First-principles data

Formula & Symmetry & Method & Result \\
\hline
C$_{10}$H$_{6}$Cl$_{6}$N$_{2}$Zn & P$\bar{4}$b2 & r²SCAN+rVV10 & formation energy -0.24 eV per atom \\
Mo$_{2}$Ca$_{2}$SrRa$_{3}$O$_{12}$ & P$\bar{4}$m2 & HSE06 & calculated band gap 3.45 eV \\